First-principles data

monoclinic Cu$_2$IBr$_3$ [Pm] by r2SCAN+rVV10 -> electron effective mass 5.50 mₑ
cubic BiBaF$_7$ [Pa-3] by r2SCAN -> electron effective mass 0.87 mₑ
monoclinic Sn$_3$S$_2$Br$_2$ [C2/m] by r2SCAN+rVV10 -> electron effective mass 0.26 mₑ
monoclinic C$_4$H$_6$N$_6$O$_5$ [P2$_1$] by r2SCAN+rVV10 -> electron effective mass 42.00 mₑ
tetragonal AlTlK$_2$O$_4$ [I-4] by r2SCAN -> electron effective mass 0.55 mₑ
trigonal AgCuMgF6 [P-31c, #163] by r2SCAN -> electron effective mass 9.00 mₑ
Rb3PbGe2Cl9 [P-3m1] by r2SCAN+rVV10 -> electron effective mass 0.34 mₑ
triclinic MoK$_2$BrCl$_6$ [P1] by r2SCAN+U+rVV10 -> electron effective mass 7.60 mₑ
orthorhombic Au$_2$O$_7$Se$_2$ [Pba2] by r2SCAN+rVV10 -> electron effective mass 1.10 mₑ
triclinic CdP$_4$O$_{11}$ [P-1] by r2SCAN -> electron effective mass 0.56 mₑ
monoclinic Fe$_2$MnLi$_6$O$_6$ [C2/m] by r2SCAN+U -> electron effective mass 7.10 mₑ
monoclinic ReBaN$_3$ [C2/c] by r2SCAN -> electron effective mass 2.80 mₑ